Cu migration by the vacancy mechanism in Cu [Fm-3m] (path: a nearest-neighbour hop) was studied in PBEsol, where its migration barrier E_m equals 0.81 eV.
intralayer interstitial Co in free-standing monolayer MoTe₂ (2H phase) was studied in r²SCAN+rVV10 (remark: the carrier is lower when delocalised; such values missed their lab check), where its trap level E_t − E_v (2-/-) equals 2.05 eV, its trap depth E_c − E_t (2-/-) equals -0.88 eV and its vacuum-referenced (-1/-2) charge transition level equals -3.02 eV.
Within binary-encounter-Bethe (BEB) theory on Hartree-Fock orbitals with an ωB97M-V threshold, gaseous Zr(O)H2 (name: dihydridooxozirconium) (remark: not checked against measurements; Hartree-Fock's electronic state may differ from DFT's) is found to have a total cross section for ionization by electron impact at 100 eV of 6.76 Å², a total cross section for ionization by electron impact at 200 eV of 5.41 Å², a total cross section for ionization by electron impact at 500 eV of 3.21 Å² and a total cross section for ionization by electron impact at 1000 eV of 1.96 Å².
Within PBEsol + defect scattering theory, a substitutional Ga impurity in W (tungsten) [Im-3m] (remark: spin-orbit coupling would change it) is found to have a specific residual resistivity (dilute limit) of 7.67 μΩ cm per at.%.
the gas-phase reaction SiF3CH3 → CH3F + SiF2 was studied in RPBE//PBE0-D3(BJ) (remark: not checked against measurements), where its reaction enthalpy at 298 K equals 353.8 kJ/mol.
Within HSE06, Si dangling bond with mixed Ge/O/Si backbonding near the interface of a HfO₂/SiO₂ stack on Si₀.₇₅Ge₀.₂₅(001) pseudomorphic to Si (0.6 Å into the Si0.75Ge0.25 from interface 1, the upper (001) face of Si0.75Ge0.25 against SiO2, total charge 0, reaction: Si-H → H in one of that atom's back bonds) (remark: one path at one site in one model; this method missed its lab check) is found to have an energy barrier from the initial state to the transition state of 2.21 eV, a reverse reaction barrier of 0.04 eV and a total-energy change from initial to final state of 2.17 eV.
A surface Al atom (bonded to 5 O; 1.5 Å below the adsorbate-free surface's top heavy atom) beside reacted CF2 (split into CF (on Al and O) and F (on Al)) on bare (0001) surface of α-Al₂O₃ (coverage 0.73 per nm²) was studied in r²SCAN+rVV10 (remark: other products may be lower), where its length of the shortest aluminum–oxygen bond equals 1.78 angstrom and its d_max(Al–O) equals 1.90 angstrom.
Within r²SCAN ΔSCF on HSE06 geometries, an O atom (bonded to 1 H at 0.96 Å and 2 Hf at 2.05 to 2.25 Å; bonded to the added H; 0.3 Å into the monoclinic HfO2 from the interface) at an O vacancy with added 2 H (charge +2; 0.1 Å into the monoclinic HfO2 from the interface) in a stack of interface model of monoclinic HfO₂(001) on a-SiO₂ (remark: atoms' shifts narrowly missed their lab check; one small model of the interface) is found to have a ΔBE (O 1s, same atom, with defect minus without) of 3.11 eV.
the gas-phase bond fission of SiHCl yielding SiCl + H was studied in PBE0-D3(BJ)//ωB97X-D3(BJ) (remark: not checked against measurements), where its bond cleavage energy at 0 K equals 2.94 eV.
the gas-phase ion-pair formation e⁻ + Ru(CO)(PMe3) → Ru(PMe3)⁻ + CO⁺ + e⁻ was studied in r²SCAN-D4//ωB97X-D3(BJ) (remark: not checked against measurements; a ground state's spin is unsure), where its thermochemical threshold E_th(0 K) equals 15.86 eV.
an isolated F⁰–Ne⁰ atom pair (lowest electronic state found, head-on collision, by centre-of-mass energy) was studied in scalar-relativistic CCSD(T) (remark: not checked against measurements), where its r_min(E = 1 eV) equals 1.686 angstrom, its r_min(E = 3 eV) equals 1.452 angstrom, its r_min(E = 10 eV) equals 1.195 angstrom, its r_min(E = 30 eV) equals 0.901 angstrom, its r_min(E = 100 eV) equals 0.645 angstrom and its r_min(E = 300 eV) equals 0.4661 angstrom.
Al(111)-supported Au2 cluster (lowest form found, unreacted with the surface) was studied in PBEsol (remark: the same calculation in r2SCAN+rVV10 missed its lab check), where its per-atom dissociation energy of the supported cluster into isolated adatoms equals 0.10 eV, its dissociation energy for loss of one atom as an isolated adatom equals 0.20 eV, its E_f/atom, referenced to the bulk metal equals -0.14 eV and its E_b/n relative to isolated gas-phase atoms (positive = bound) equals 3.87 eV.
The band of the scissor of PH2 bonded to Si (one mode per cell) at the reacting site after the step PH3(g) → PH2* + H* (at the two atoms of one dimer (bare Si and bare C)) on bare Si(001)-2×1 (2.4 nm² cell) was studied in PBEsol (remark: not checked against measurements; the product may have lower forms; rough, from few k-points), where its sum of the two in-plane components of the infrared intensity per cell equals 10 km/mol.
Within HSE06 on r²SCAN geometries, MgO (magnesium oxide) [Fm-3m] (in tension along [110], other stresses relaxed) (remark: past the first instability in r2SCAN; on a coarse k-mesh that may miss the band edges) is found to have a band-gap energy at the highest point of the r2SCAN stress–strain curve of 3.64 eV.
Within r²SCAN + Boltzmann transport with a constant mean free path, Hg (mercury) [P6/mmm] (r2SCAN structure) (remark: this method missed its lab check; the lattice has imaginary phonons at 295 K in one or more functionals) is found to have a Hall carrier density at 295 K from the absolute value of the average Hall coefficient of 0.534 ×10²² cm⁻³ and a Hall-effect mobility at 295 K per nm of carrier mean free path of 3.78 cm²/(V s).
an isolated O⁰–V⁰ atom pair (lowest electronic state found) was studied in scalar-relativistic r²SCAN, where its energy difference ΔE between the second-lowest and lowest electronic configurations found at a separation of 0.2 Å equals 0.83 eV, its energy difference ΔE between the second-lowest and lowest electronic configurations found at a separation of 0.25 Å equals 0.98 eV, its energy difference ΔE between the second-lowest and lowest electronic configurations found at a separation of 0.5 Å equals 0.99 eV, its energy difference ΔE between the second-lowest and lowest electronic configurations found at a separation of 0.6 Å equals 0.06 eV, its energy difference ΔE between the second-lowest and lowest electronic configurations found at a separation of 0.7 Å equals 0.70 eV and its energy difference ΔE between the second-lowest and lowest electronic configurations found at a separation of 0.8 Å equals 0.95 eV.
Within r2SCAN, an O atom (bonded to 2 Ga and 1 Zn; 3.81 Å from the defect) at interstitial H (charge +1; as a hydroxyl; nearest metals Ga at 2.4 Å, In at 2.5 Å, Zn at 2.8 Å, Ga at 2.9 Å and In at 3.4 Å) in amorphous mixed oxide of indium, gallium and zinc in the atomic proportions 2:2:1 (remark: not checked against measurements; a learned potential made the glass; without the cell's charged background, about 0.2 eV higher per unit of positive charge; with the core hole its sign may differ) is found to have an initial-state O 1s core-level binding energy shift relative to the O average in the defect-free film of 0.03 eV and an initial-state O 1s core-level shift (CLS) from the same atom's binding energy in the pristine structure of 0.21 eV.
Si–O scission in Si(OH)₂F-OH by HF₂⁻(aq) (3 further explicit waters, etchant at 1 mol/L, associative path) was studied in LC-ωPBE-D3(BJ)/SMD//B3LYP-D4 (remark: this method missed its lab check), where its relative Gibbs energy of the pre-reactive complex (25 °C, separated reactants as zero) equals 7.9 kJ/mol, its Gibbs energy of activation for TS1 measured from the separated reactants (Si-F formation and H transfer, 25 °C) equals 36.0 kJ/mol, its free energy of intermediate 1 (adduct) at 25 °C with respect to the separated reactants equals 9.6 kJ/mol, its Gibbs free energy of TS2 (2 H transfers) relative to the separated reactants at 25 °C equals 25.5 kJ/mol, its G(INT2, adduct) − G(separated reactants) at 25 °C equals 24.1 kJ/mol and its Gibbs free energy of TS3 (Si-O bond cleavage) relative to the separated reactants at 25 °C equals 34.3 kJ/mol.
Within PBEsol on HSE06 geometries, interstitial C (charge +2; 0.7 Å into the amorphous SiO2 from the interface; nearest its centre are C at 0.0 Å, O at 1.1 Å and C at 1.4 Å) in a stack of SiO₂ layer on the 4H-SiC(11-20) surface (remark: atoms' shifts narrowly missed their lab check; one small model of the interface; atoms move off their sites) is found to have a defect-induced O 1s core-level binding-energy shift without final-state effects, for an individual atom 1.1 Å from the defect centre of 3.52 eV, a defect-induced C 1s core-level binding-energy shift without final-state effects, for an individual atom 1.4 Å from the defect centre of 1.56 eV, a defect-induced initial-state Si 2p binding-energy shift for one atom 2.6 Å from the defect center (lower-valued of 2 site types at that distance) of 1.67 eV, a defect-induced Si 2p core-level binding energy shift (initial-state approximation, single atom at 2.6 Å from the defect centre, higher-valued of 2 groups there) of 1.96 eV, a defect-induced initial-state O 1s binding-energy shift for one atom 2.7 Å from the defect center (lower-valued of 2 site types at that distance) of 1.00 eV and a defect-induced O 1s core-level binding energy shift (initial-state approximation, single atom at 2.7 Å from the defect centre, higher-valued of 2 groups there) of 1.59 eV.
Within HSE06, wurtzite Al0.75Sc0.25N with La on 12.5% of the cation sites (stress-free, one quasi-random Al30Sc12La6N48 cell) (remark: this method missed its lab check) is found to have a theoretical bandgap (counting any defect levels) of 3.57 eV.
Within r²SCAN+rVV10, the reaction O-[C3H9Si]* + Hf(NEtMe)4 → O-Hf(NEtMe)3* + [C3H9Si]NEtMe (Hf(NEtMe)4 = tetrakis(ethylmethylamido)hafnium) at a full inhibitor layer of (dimethylamino)trimethylsilane (bound by SiMe3(NMe2) + H* → SiC3H9* + C2H7N; 2.5 per nm²), less one molecule per cell, on amorphous HfO₂ with 6.7×10¹⁴ OH/cm² (1.19 nm² cell) (remark: one patch of a glass that a learned potential made; other bonds change too) is found to have a d_TS(Si–N), reacting atoms of 1.97 angstrom, a d_TS(Hf–O), reacting atoms of 2.13 angstrom, a d_TS(Si–O), reacting atoms of 2.07 angstrom and a d_TS(Hf–N), reacting atoms of 2.22 angstrom.
Within r2SCAN, N on O's site next to P on Si's site in alpha-quartz SiO2 [P3221] (charge 0, C1 symmetry, local vibrational mode: the highest of 3, shared by the defect's P and N) is found to have a kinetic energy distribution (KED) fraction for the N atom in the defect of 0.76, a kinetic energy distribution (KED) fraction for the P atom in the defect of 0.17, a fraction of the mode's kinetic energy on a Si atom 1.65 Å from the defect's N atom of 0.03 and a vibration angle of the defect's N atom with respect to the c-axis of 50 °.
The Ar interstitial in alpha-silicon nitride [P31c] was studied in r²SCAN with HSE06 band edges (remark: the carriers may be the host's own; a lower state may be missing; a charge may not be stable), where its ZPL (h⁺ capture at q = -2) equals 5.25 eV, its lattice relaxation energy for hole capture by the -2 charge state equals 2.05 eV, its mean phonon energy E_ph for capture of a hole by the -2 charge state equals 68 meV, its lower-bound estimate of the Huang–Rhys parameter S for hole trapping in charge state -2 equals 30.3, its classical nonradiative hole-trapping barrier (defect charge -2 before capture) equals 1.24 eV and its spectral width of the emission at T = 300 K (h⁺ capture, initial q = -2) equals 0.94 eV.
A Mg dopant on a B site in cubic boron arsenide [F-43m] (charge -1) was studied in r²SCAN + T-matrix (remark: not checked against measurements), where its resonance frequency for phonon scattering equals 3.2 THz.
Within harmonic transition-state theory on rev-vdW-DF2, the reaction Al(CH3)3* + RuF5* → Al(CH3)3F* + RuF4* on Ru(0001) (remark: this method missed its lab check on barriers; a lower path, on which other bonds change too, may exist; no saddle, as the path falls straight to the products; further bonds break past the saddle) is found to have a log10 of the forward rate constant in s⁻¹ at 200 °C, per site at unit coverages of 10.1, a log10 of the forward rate constant in s⁻¹ at 300 °C, per site at unit coverages of 10.6 and a log10 of the forward rate constant in s⁻¹ at 400 °C, per site at unit coverages of 10.9.
hexagonal close-packed lead (averaged over orientations, single crystal with fully diffuse surfaces) was studied in PBEsol + a Boltzmann size-effect model (remark: not checked against measurements; the phonons aren't converged; the lattice has imaginary phonons at 295 K in one or more functionals), where its 295 K resistivity of a square nanowire, 5 nm × 5 nm cross-section equals 31.5 uOhm cm, its 295 K resistivity of a square nanowire, 10 nm × 10 nm cross-section equals 22.8 uOhm cm, its 295 K resistivity of a square nanowire, 20 nm × 20 nm cross-section equals 18.5 uOhm cm and its 295 K resistivity of a square nanowire, 50 nm × 50 nm cross-section equals 16.1 uOhm cm.
Within optB88-vdW//rev-vdW-DF2, the dissociation step *CHCHCCH → *CHCHC + *CH on the (111) facet of Rh (remark: the same calculation in rev-vdW-DF2 missed its lab check) is found to have an E_a from the adsorbed reactant of 1.28 eV.
gaseous Pd(C5Me5)2 was studied in PBE0-D3(BJ) (remark: a ground state's spin is unsure), where its r_min(Pd–C), centre to ligand equals 2.151 angstrom, its maximum centre–ligand Pd–C bond distance equals 2.665 angstrom, its q(Pd) of the central atom, IAO equals 0.62 e and its Q_Bader of the central Pd equals 0.34 e.
Within r²SCAN+rVV10 on rev-vdW-DF2 geometries, individual Zn atom on a free-standing 1H-TaS₂ monolayer in which O occupies one S site of the upper S plane (remark: not checked against measurements; noisy, as this method makes the sheet falsely magnetic) is found to have a penetration barrier from above, relative to the landing site of 2.93 eV and a through-layer migration barrier for an atom landing on the lower face, relative to its landing site of 3.21 eV.
NO adsorbed on Mo/Si-terminated tetragonal MoSi2(110) was studied in rev-vdW-DF2 (remark: some starts fell apart, so it may be short-lived), where its closest N(ads)–Si(surf) contact equals 1.81 angstrom, its closest N(ads)–Mo(surf) contact equals 2.06 angstrom, its closest O(ads)–Si(surf) contact equals 1.81 angstrom, its closest O(ads)–Mo(surf) contact equals 2.15 angstrom and its N–O bond length in the adsorbate equals 1.52 angstrom.
Within LAK on r²SCAN geometries, an O atom (bonded to 3 In and 1 Ga; 3.28 Å from the defect) at an O vacancy holding one H (charge -1; as H on metal; the missing O was bonded to 2 In and 1 Ga; nearest metals In at 1.4 Å, In at 1.9 Å, Ga at 2.2 Å, In at 3.4 Å and In at 3.4 Å) in amorphous In-Ga oxide (In:Ga = 2:1) (remark: such values missed their lab check; a learned potential made the glass; metals trap two of the electrons, and in HSE06 such forms are almost never as stable as charge +1) is found to have a ¹⁷O quadrupolar coupling constant C_Q of 2.39 MHz.
Within r²SCAN-D4//ωB97X-D3(BJ), the gas-phase dissociative ionization e⁻ + ZrCl3(OEt) → ZrCl2(OEt)⁺ + Cl + 2 e⁻ (remark: not checked against measurements) is found to have a thermochemical threshold E_th(0 K) of 12.02 eV.